Computed values

At the MACE-MPA-0 (machine-learned potential) level, MoWGa4Sb2O16 [Immm] shows an atomic volume of 11.2 Å³/atom. According to PET-MAD-S 1.6 (machine-learned potential), HgCdLa<sub>2</sub>Si<sub>2</sub> [C2, No. 5] has an atomic volume of 24.9 Å³/atom. According to PET-OMAD-S (machine-learned potential), La3In2Ga2 [C2/m] has an atomic volume of 27.3 Å³/atom. According to HSE06, Rh<sub>9</sub>TaNp<sub>2</sub> [P-3m1, No. 164] (remark: doubtful) has an atomic volume of 15.6 Å³/atom. According to PET-OMAD-S (machine-learned potential), Ge<sub>3</sub>Si<sub>2</sub>C [Cm, No. 8] has an atomic volume of 17.4 Å³/atom. According to HSE06, Pb<sub>4</sub>STe<sub>3</sub> [C2/m, No. 12] has an atomic volume of 32.4 Å³/atom. According to HSE12, NiBe<sub>3</sub>Mg<sub>3</sub>O<sub>8</sub> [C2/m, No. 12] has an atomic volume of 8.1 Å³/atom. At the PET-MAD-S 1.6 (machine-learned potential) level, lanthanum(III) hydride (LaH<sub>3</sub>) [P6<sub>3</sub>/mmc, No. 194] shows an atomic volume of 12.4 Å³/atom. According to HSE06, Hf<sub>2</sub>SiGe [P4/mmm, No. 123] has an atomic volume of 19.3 Å³/atom. At the SevenNet-0 (machine-learned potential) level, BiAlCdTe [R3m, No. 160] shows an atomic volume of 35.1 Å³/atom. At the r²SCAN level, LiNbFeSn [F-43m] shows an atomic volume of 14.3 Å³/atom. According to GFN1-xTB (tight binding), InAl<sub>5</sub>P<sub>2</sub>As<sub>3</sub>Sb [Pmm2, No. 25] has an atomic volume of 22.7 Å³/atom. At the r²SCAN level, W<sub>3</sub>PN<sub>2</sub> [R32, No. 155] shows an atomic volume of 11.9 Å³/atom. According to r²SCAN, Tl<sub>2</sub>KBr<sub>3</sub> [Immm, No. 71] has an atomic volume of 36.9 Å³/atom. At the HSE06 level, CsAuSe2S [C2/c] shows an atomic volume of 34.2 Å³/atom. According to PBEsol, GaAl<sub>3</sub>Mg<sub>2</sub>Ge<sub>2</sub>N<sub>8</sub> [Cm, No. 8] has an atomic volume of 11.3 Å³/atom.